Calculations on wurtzite AlN with Mg on 12.5% of the cation sites and Mo on 4.17% of the cation sites (stress-free, one quasi-random Al40Mg6Mo2N48 cell, uniform polarization reversal through the layered hexagonal structure) with r²SCAN+rVV10 yield a transition-state volume per cation of 20.37 Å^3, a (c/a)_TS of 1.311 and a calculated band-gap energy (at the transition state) of 0.68 eV. Calculations on tetragonal (P42/nmc) HfO2 with La on 6.25% of the cation sites and W on 3.12% of the cation sites (stress-free, one quasi-random Hf29La2WO64 cell) with r²SCAN+rVV10 (remark: the tetragonal cell is distorted, and is tetragonal only on average) yield a volume per cation of 33.87 Å^3. Calculations on Gd-doped antipolar orthorhombic Pbca Hf0.5Zr0.5O2 with 6.25% Gd on the cation sites and 1.56% charge-compensating O vacancies on the O sites (polar-phase (111) in-plane lattice, ε∥ = +2%, this phase in its lowest-energy epitaxial orientation, single quasirandom Hf15Zr15Gd2O63 supercell) with r²SCAN+rVV10 yield a volume per cation of 34.49 Å^3 and a mean biaxial stress (tension positive) of 7.0 GPa. With r²SCAN+rVV10, we obtain for the nonpolar orthorhombic Pbcn polymorph of HfO2 at an Ge cation fraction of 37.5% (zero stress, one Hf20Ge12O64 special quasirandom structure (SQS)) a volume per cation of 32.20 Å^3. With r²SCAN+rVV10, we obtain for wurtzite AlN with Lu on 33.3% of the cation sites ((0001) film at 0% biaxial strain, one quasi-random Al32Lu16N48 cell, uniform polarization reversal through the layered hexagonal structure) a transition-state volume per cation of 22.29 Å^3, a (c/a)_TS of 1.418 and a calculated band-gap energy (at the transition state) of 1.80 eV. Calculations on titanium-doped Hf0.5Zr0.5O2, antipolar orthorhombic phase (Pbca), dopant concentration 12.5% of cation sites (zero stress, one Hf14Zr14Ti4O64 special quasirandom structure (SQS)) with r²SCAN+rVV10 yield a volume per cation of 32.57 Å^3. Calculations on wz-GaN with a cation-site Gd concentration of 16.7% ((0001) film, equibiaxial strain -2%, one SQS realization, cell contents Ga40Gd8N48) with r²SCAN+rVV10 yield a volume per cation of 24.08 Å^3, a c/a ratio of 1.659, a ū (cell-averaged internal parameter) of 0.3745 and a mean biaxial stress (tension positive) of -6.9 GPa. Calculations on wurtzite AlN co-doped with Si on 4.17% of cation sites and C on 4.17% of anion sites (zero stress, one Al46Si2C2N46 special quasirandom structure (SQS)) with r²SCAN+rVV10 yield a volume per cation of 20.75 Å^3, a c/a ratio of 1.603 and a ū (cell-averaged internal parameter) of 0.3817. With r²SCAN+rVV10, we obtain for wurtzite-type AlN with magnesium substituted on 16.7% and tantalum on 8.33% of the cation sites ((0001) film, equibiaxial strain -1%, one SQS realization, cell contents Al36Mg8Ta4N48) a volume per cation of 21.72 Å^3, a c/a ratio of 1.608, a ū (cell-averaged internal parameter) of 0.3812 and a mean biaxial stress (tension positive) of -4.0 GPa. With r²SCAN+rVV10, we obtain for zinc blende Al0.67Sc0.33N with Mg on 2.08% of the cation sites and Hf on 2.08% of the cation sites (stress-free, one quasi-random Al30Sc16HfMgN48 cell) a volume per cation of 23.54 Å^3. With r²SCAN+rVV10, we obtain for Ba-doped antipolar orthorhombic Pbca ZrO2 with 3.12% Ba on the cation sites and 1.56% charge-compensating O vacancies on the O sites (polar-phase (111) in-plane lattice, ε∥ = 0%, this phase in its lowest-energy epitaxial orientation, single quasirandom Zr31BaO63 supercell) a volume per cation of 34.17 Å^3 and a mean biaxial stress (tension positive) of 1.3 GPa. With r²SCAN+rVV10, we obtain for wz-Al0.75Sc0.25N with a cation-site Lu concentration of 2.08% (fully relaxed, one Al35Sc12LuN48 SQS, lowest unconstrained polarization switching pathway found for 48 f.u.) a transition-state volume per cation of 22.98 Å^3, a (c/a)_TS of 1.545 and a calculated band-gap energy (at the transition state) of 3.26 eV.